Calculated properties

| crystal | symmetry | case | method | result | observed |
|---|---|---|---|---|---|
| NiCu2Zn | P4/mmm | -3% uniaxial strain along [001] | PET-OMAD-S (machine-learned potential) | lowest Γ-point phonon frequency excluding acoustic modes (imaginary reported as negative) 167.8 cm-1 | - |
| CsKTe | F-43m, no. 216 | - | r2SCAN+D4 | lowest Γ-point phonon frequency excluding acoustic modes (imaginary reported as negative) 77.45 cm-1 | - |
| chlorargyrite (AgCl) | - | +3% [001] uniaxial strain, lateral dimensions fixed | DFT-r2SCAN | lowest Γ-point phonon frequency excluding acoustic modes (imaginary reported as negative) 77.80 cm-1; mean electronic dielectric constant ε∞ 4.433 | unstrained AgCl (NaCl type, Fm-3m): electronic permittivity 4.01 |
| Cd3HgS3Se | Pm | - | SevenNet-l3i5 (machine-learned potential) | lowest Γ-point phonon frequency excluding acoustic modes (imaginary reported as negative) 27.14 cm-1 | - |
| MgTe3 | P-42_1m, no. 113 | under biaxial strain of -1% in the (001) plane | DFT-PBEsol | lowest Γ-point phonon frequency excluding acoustic modes (imaginary reported as negative) 30.81 cm-1 | - |
| SeTe3W2 | P3m1, no. 156 | - | PBE+D3(BJ) | lowest Γ-point phonon frequency excluding acoustic modes (imaginary reported as negative) 27.92 cm-1 | - |
| Ti4NbN5 | C2/m | - | GFN1-xTB (tight binding) | lowest Γ-point phonon frequency excluding acoustic modes (imaginary reported as negative) 117.8 cm-1 | - |
| Si2Sn | I-4m2, no. 119 | - | GFN1-xTB (tight binding) | lowest Γ-point phonon frequency excluding acoustic modes (imaginary reported as negative) 36.77 cm-1 | - |